[r2SCAN+rVV10] amorphous InGaZnO4 with an OH coverage of 6.9 nm⁻², etch step HF(g) → F (on 1 In) + H (on 1 O) (HF splitting its H-F bond, starting over Zn and O), in-plane supercell area: 1.16 nm2 (remark: not checked against measurements; one patch of a glass that a learned potential made; other bonds change too; the surface is metastable, as it has a lower form): reaction energy of the same dissociation from separated reactants to the lowest-energy product found (bonding may differ from the equation) = -0.97 eV
[rev-vdW-DF2//r2SCAN+rVV10] InP(100)-(2×2), ending in P dimers with one H each, etch step *PH + HI(g) → I (on 1 P) + *PH-H (HI splitting its H-I bond), in-plane supercell area: 1.39 nm2 (remark: not checked against measurements; other bonds change too): reaction energy of the same dissociation from separated reactants to the lowest-energy product found (bonding may differ from the equation) = -1.26 eV
[RPBE//r2SCAN+rVV10] GaAs(110), with one OH on each top Ga and one H on each top As, etch step *AsH + HF(g) → F (on 1 Ga) + *AsH-H (HF splitting its H-F bond), 1.35 nm² cell (remark: not checked against measurements; an adsorbed atom ends beneath the surface; other bonds change too; the surface is metastable, as it has a lower form): reaction energy of the same dissociation from separated reactants to the lowest-energy product found (bonding may differ from the equation) = 0.24 eV